Computed values

compound & space group & functional & frequency of the lowest Γ-point optical mode (negative values denote imaginary frequencies) [cm-1] & isotropic average of the lattice thermal conductivity tensor at 300 K [W/m-K] & average κ$_{L}$ at 300 K (isotopically pure) [W/m-K] \\
\hline
As1 Cd1 P1 Si1 & I2$_{1}$2$_{1}$2$_{1}$ & DFT-r2SCAN & 58.65 & 8.915 & 9.079 \\